cubic AlP, B$_{\mathrm{i}}$, charge +1 by DFT (r2SCAN) → shortest B–P interatomic distance 1.73 Å, k$_{stretch}$(B–P) for the nearest P 29.5 eV/Å², shortest B–Al interatomic distance 2.03 Å, k$_{stretch}$(B–Al) for the nearest Al 13.7 eV/Å², distance from B to each of its 2nd to 4th closest Al neighbours 2.98 Å, bond-stretching force constant between boron and each of its 2nd to 4th closest aluminum atoms 0.6 eV/Å²